Calculated properties

| compound | space group | system | functional | remark | ⁷⁵As hyperfine principal component A$_1$ (ordered by increasing magnitude) [MHz] | ⁷⁵As principal hyperfine coupling constant of intermediate magnitude [MHz] | ⁷⁵As principal hyperfine coupling constant of largest magnitude [MHz] |
|---|---|---|---|---|---|---|---|
| zinc-blende GaAs | F-43m | Ir on Ga's site, charge 0, spin 1, about Cs symmetry, nucleus: As with 1 Ir at 2.40 Å and 3 Ga at 2.45 to 2.49 Å, 2.4 Å from the atom with the most spin, mean of 2 alike | HSE06 | the ground state is unsure; the isotropic part lacks core polarization; in a test radical the isotropic part was over 25% off the all-electron value | 42.7 | 48.4 | 92.4 |